Q: What does r2SCAN+rVV10 give for orthorhombic Bi2Sb(011) surface (space group Pmma)?
A: The specific surface energy is 0.34 J/m^2.

Q: What does r2SCANh give for trigonal Nb2V4O9 (space group P-3c1)?
A: The calculated Eg (direct) is 1.32 eV, the calculated band gap with SOC is 1.28 eV and the density is 5.47 g/cc.

Q: What does TASK give for Na2InIrS4 (space group P2/c)?
A: The calculated direct–fundamental bandgap difference (TASK) is 0.00 eV.

Task: estimate the r2SCAN+rVV10 result for monoclinic K2NaSbSeS3 (space group Cm).
Answer: calculated Eg (direct) 2.28 eV

Task: estimate the r2SCAN result for MgIn3SnP5 (space group Cm).
Answer: r2SCAN high-frequency relative permittivity 9.30

Q: What does Boltzmann equation in r2SCAN give for ZrCuSiAs-type LaZnAsO (temperature: 300)?
A: The average lattice thermal conductivity at 300 K from the Boltzmann transport equation with r2SCAN is 5.92 W m⁻¹ K⁻¹, the smallest principal value of the lattice thermal conductivity tensor at 300 K calculated with the r²SCAN functional is 3.06 W m⁻¹ K⁻¹, the maximum-to-minimum directional phonon thermal conductivity ratio at 300 K from the r²SCAN functional is 2.4, the mode-averaged phonon linewidth normalized by frequency at 300 K with the r2SCAN meta-GGA is 2.0 % and the r2SCAN BTE coherent share of κ_lat at 300 K is 2.38 %.

Q: What does r2SCAN give for triclinic Be4O3(SeO4) (space group P1)?
A: The compression modulus is 80 GPa.

Task: estimate the HSE06 result for Cu2HgSiSe4 (space group Pmn21).
Answer: calculated bandgap energy 1.05 eV

Q: What does r2SCAN+rVV10 give for cubic silver tetraiodozincate (Ag2ZnI4) (space group Fd-3m)?
A: The mean atomic volume is 31.7 Å3/atom.

Task: estimate the PET-MAD, in a cluster expansion on structures that the potential relaxed and DFT didn't result for tetragonal Ca2YTe3 (space group P4/nmm) (pair: Ca Y).
Answer: chemical ordering energy from a cluster expansion fitted to a machine-learning potential 22 meV/atom

Task: estimate the r2SCAN result for rhombohedral Li2Ge2Te3 (space group R-3m).
Answer: E_form -0.44 eV per atom

Q: What does r2SCAN give for tetragonal HfTa2Nb5 (space group P4/mmm)?
A: The r2SCAN resistivity of a square wire of width 8 nm at 300 K is 43.4 μΩ·cm.

Task: estimate the linear response in r2SCAN result for orthorhombic Ta3B4 (space group Immm).
Answer: electron-phonon coupling constant 0.37

Task: estimate the r2SCAN result for ilmenite-type nickel titanate.
Answer: calculated Eg (direct) 2.43 eV

Q: What does r2SCAN+rVV10 give for monoclinic Nb2MoO8 (space group P21)?
A: The mean atomic volume is 12.0 Å3/atom.

Task: estimate the anisotropic Eliashberg theory in PBEsol result for CaZn9Si2 (space group I41/amd).
Answer: superconducting transition temperature from anisotropic Eliashberg theory 2.9 K